First-principles data

A pair made of Mg incorporated on the Si sublattice and K in an interstitial position (Mg(Si)–K(i)) in alpha-quartz SiO2 (charge 0, spin 1/2, about C1 symmetry, nucleus: K with 9 O at 2.43 to 3.07 Å and 1 Mg at 2.78 Å, part of the defect, 4.28 Å from the atom with the most spin) was studied in PBEsol on HSE06 geometries (remark: HSE06, which gave the structure, may spread the hole too far), where its e²qQ/h of ³⁹K equals -2.82 MHz and its spin density integrated over the atom's Voronoi cell equals 0.007 electrons.